According to r2SCAN+rVV10, Sn2BiSb [R-3m] has a (ρλ)_max (worst transport axis) of 10.4 ×10⁻¹⁶ Ω m².

According to HSE06, the sodium calcium scandium chloride NaCa<sub>2</sub>ScCl<sub>8</sub> [P2/m] has a theoretical minimum vertical gap between the valence and conduction bands of 5.40 eV and a theoretical band gap including spin-orbit coupling of 5.36 eV.

According to r²SCAN, La3BO3N2 [Pnma] has a G of 56.8 GPa, an E-modulus of 149 GPa, a lateral contraction ratio ν of 0.31, a calculated density of 6.43 g/cc, a modulus of hydrostatic compression of 133 GPa and a universal anisotropic index of 0.23.

According to r²SCAN, BaAgAu2In [I-4m2] has a formation energy per atom of -0.55 eV/atom.

According to r²SCAN, the Pd-Pt-Al compound Pd<sub>5</sub>Pt<sub>2</sub>Al [Pbam] has a ⟨q<sub>Bader</sub>⟩(Pd) of -0.15 e, a ⟨q<sub>Bader</sub>⟩(Pt) of -0.64 e and a ⟨q<sub>Bader</sub>⟩(Al) of 2.01 e.

At the r2SCAN+rVV10 level, the lithium promethium samarium telluride Li<sub>3</sub>PmSm<sub>2</sub>Te<sub>6</sub> [C2/m] shows a NN Li–Te separation of 3.04 Å, a NN Sm–Te separation of 3.12 Å and a NN Pm–Te separation of 3.14 Å.

According to r2SCAN+U, the europium bismuth iron oxide Eu<sub>2</sub>BiFeO<sub>7</sub> [Imma] has a mean Bader atomic volume of europium of 15.3 Å³, a mean Bader atomic volume of bismuth of 12.7 Å³, a mean Bader atomic volume of iron of 7.7 Å³ and a mean Bader atomic volume of oxygen of 13.5 Å³.

According to r2SCAN+rVV10, ordered KBr<sub>0.75</sub>Cl<sub>0.25</sub> [Cmmm] has an energy separation between the two highest valence bands of 0.00 eV.

At the r²SCAN level, the Sc-Ir-Ga compound ScIr<sub>6</sub>Ga<sub>5</sub> [Cmmm] shows a theoretical VBM–CBM gap of 0.00 eV.

According to r²SCAN, Cu4Au3Ge [P4/mmm] has a lightness in the CIE L*a*b* color space of 86, an a* value of 3, a color parameter b* of 9 and a C*<sub>ab</sub> of 10.

At the r²SCAN level, the tungsten cobalt boride W<sub>3</sub>CoB<sub>3</sub> [Cmcm] shows an ε<sub>2</sub>^inter(0.5 eV) of 88, an ε<sub>2</sub>^inter(0.75 eV) of 58, an ε<sub>2</sub>^inter(1 eV) of 50, an ε<sub>2</sub>^inter(1.25 eV) of 38, an ε<sub>2</sub>^inter(1.5 eV) of 33 and an ε<sub>2</sub>^inter(2 eV) of 27.

At the HSE06 level, ZnN<sub>2</sub>H<sub>6</sub>Cl<sub>2</sub> [Ima2] shows a theoretical minimum vertical gap between the valence and conduction bands of 5.90 eV and a theoretical band gap including spin-orbit coupling of 5.90 eV.

According to r2SCAN+rVV10, the francium silver gold sulfide FrAgAu<sub>2</sub>S<sub>2</sub> [C2/m] has an electron m* (∥ b) of 0.25 m0, an electron m* at 27° relative to [101] of 0.28 m0 and an electron m* at 9° relative to [10−1] of 1.1 m0.

At the r²SCAN level, the Sr-Cu-Zn compound Sr<sub>2</sub>Cu<sub>5</sub>Zn<sub>4</sub> [Fmmm] shows an electric field gradient V<sub>zz</sub> at Sr of 4.56 ×10²¹ V/m², an EFG asymmetry parameter η at the Sr site of 0.49, an absolute value of the nuclear quadrupole coupling constant of strontium of 33.6 MHz, a highest pure quadrupole resonance frequency of strontium of 5.49 MHz, an electric field gradient V<sub>zz</sub> at Zn of -4.32 ×10²¹ V/m² and an EFG asymmetry parameter η at the Zn site of 0.47.

According to r²SCAN, the V-Ir-Al compound V<sub>6</sub>IrAl [Amm2] has a λ<sub>dip</sub> (reflectance) of 480 nm and a reflectance at the local minimum of the reflection spectrum of 54 %.

According to r2SCAN+rVV10, the cerium bromide CeBr<sub>2</sub> [R3m] has an effective mass of holes in the a–b plane of 1.5 m0.

According to r²SCAN, the Sc-Pd-Zn compound Sc<sub>4</sub>Pd<sub>2</sub>Zn<sub>5</sub> [P2/m] has a plasma frequency ω<sub>p</sub> of 3.51 eV, a Fermi-surface rms average of v<sub>F</sub> of 3.87 ×10⁵ m/s, a resistivity–mean free path product (ρλ) of 17.0 ×10⁻¹⁶ Ω m², a smallest intraband plasma frequency of 2.91 eV, a max. plasma freq. of 3.90 eV and a product of bulk resistivity and mean free path (ρ<sub>0λ</sub>) along the optimal axis of 14.9 ×10⁻¹⁶ Ω m².

According to r²SCAN, Zr2Zn2In [Cmmm] has an electric field gradient V<sub>zz</sub> at Zr of -7.96 ×10²¹ V/m², an EFG asymmetry parameter η at the Zr site of 0.37, an absolute value of the nuclear quadrupole coupling constant of zirconium of 33.9 MHz, a highest pure quadrupole resonance frequency of zirconium of 9.91 MHz, an electric field gradient V<sub>zz</sub> at Zn of 2.97 ×10²¹ V/m² and an EFG asymmetry parameter η at the Zn site of 0.93.

According to r2SCAN+rVV10, C<sub>12</sub>H<sub>11</sub>Br<sub>2</sub>CuN<sub>3</sub> [P2<sub>1</sub>] has an electron effective mass at 2° from the a axis of 7.0 m0 and an electron m* at 2° relative to the a–b plane normal of 26 m0.

At the r²SCAN level, the La-Zn-In compound La<sub>2</sub>Zn<sub>3</sub>In<sub>5</sub> [Ibam] shows a plasma frequency ω<sub>p</sub> of 3.70 eV, a Fermi-surface rms average of v<sub>F</sub> of 6.68 ×10⁵ m/s, a resistivity–mean free path product (ρλ) of 26.0 ×10⁻¹⁶ Ω m², a smallest intraband plasma frequency of 2.81 eV, a max. plasma freq. of 4.09 eV and a product of bulk resistivity and mean free path (ρ<sub>0λ</sub>) along the optimal axis of 22.8 ×10⁻¹⁶ Ω m².

According to r²SCAN, 119Sn Mössbauer spectroscopy of Sr-Mg-Rh-Sn compound Sr<sub>2</sub>MgRh<sub>4</sub>Sn<sub>3</sub> [P-4m2] has an average Mössbauer isomer shift (IS) referenced to CaSnO<sub>3</sub> or SnO<sub>2</sub> of 1.71 mm/s.

At the r²SCAN level, the Rh-Pt-Ga compound Rh<sub>3</sub>PtGa<sub>2</sub> [P2/m] shows an ε<sub>2</sub>^inter(0.5 eV) of 101, an ε<sub>2</sub>^inter(0.75 eV) of 59, an ε<sub>2</sub>^inter(1 eV) of 39, an ε<sub>2</sub>^inter(1.25 eV) of 29, an ε<sub>2</sub>^inter(1.5 eV) of 26 and an ε<sub>2</sub>^inter(2 eV) of 21.

At the r²SCAN level, the calcium gallium germanide Ca<sub>3</sub>Ga<sub>2</sub>Ge<sub>2</sub> [Immm] shows an unscreened free-electron (Drude) plasma energy of 2.73 eV, a lowest bare plasma energy over all polarisations of 1.25 eV, an energy of the lowest plasmon mode of 0.74 eV, an interband absorption onset energy of 0.70 eV, a transparency bandwidth above the plasmon resonance of 0.00 eV and a total solar absorptance of an opaque surface of 57 %.

According to r2SCAN+rVV10, C<sub>22</sub>H<sub>23</sub>ClN<sub>2</sub>O<sub>3</sub> [P1] has a formation energy per atom of -0.10 eV/atom.